DFT results

Within r2SCAN+SOC, Cu3AgZn2Sn2S8 (space group P1, No. 1) (remark: doubtful: the gap is so narrow that the bands may be crossed or inverted) is found to have a calculated VBM–CBM gap of 0.12 eV.

A Tl atom occupying a K lattice site in KCuO (space group I4/mmm, No. 139) (1 in every 12 substituted) was studied in HSE06 hybrid DFT, where its calculated largest Eg near the Fermi energy equals 2.861 eV and its calculated energy separation between the highest filled and lowest empty states equals 2.861 eV.

A Na atom occupying a Li lattice site (site 1 of 2) in Li2ZnGeSe4 (space group Pc, No. 7) (1 in every 8 substituted) was studied in r2SCAN+rVV10, where its substitution energy equals 0.32 eV.

Within mBEEF, a Br atom occupying a Cl lattice site (3-fold site) in Y2NCl3 (space group Pbcn, No. 60) (1 in every 12 substituted) is found to have a calculated largest Eg near the Fermi energy of 4.213 eV and a calculated energy separation between the highest filled and lowest empty states of 4.213 eV.